DFT results

formula	space group	method	remark	result
ZrTiS6	P-1	HISS	-	calculated direct band gap 1.978 eV
Mn2RuZnC	P4/mmm	PBEsol	not the ground state	theoretical density 8.369 g cm⁻³; ⟨d_NN⟩ 2.072 angstrom; lattice parameter a 3.794 angstrom; c 3.974 angstrom; mean bond length between the Ru site and its 2 nearest neighbours 1.987 angstrom